| crystal | symmetry | system | method | DD-RSH-CAM acceptor transition level of the defect relative to the valence band maximum [eV] | min(E$_T$ − E$_V$, E$_C$ − E$_T$) for the deepest defect level in DD-RSH-CAM [eV] | E$_C$ − E$_D$ of interstitial hydrogen (DD-RSH-CAM) [eV] | ΔE$_{form}$(H_i, q = +1, E$_F$ = E$_{VBM}$) from DD-RSH-CAM with a H$_2$(g) reservoir [eV] |
|---|---|---|---|---|---|---|---|
| α-P$_4$S$_3$ | - | hydrogen at an interstitial site ($\mathrm{H_{i}}$) | the study of a defect in DD-RSH-CAM (with r2SCAN+rVV10's lattice and size correction) | 2.55 | 1.69 | 1.69 | -0.34 |
| GeAsSe | Pnna | interstitial H | the study of a defect in DD-RSH-CAM (with r2SCAN+rVV10's lattice and size correction) | 1.88 | 0.68 | 0.68 | -0.02 |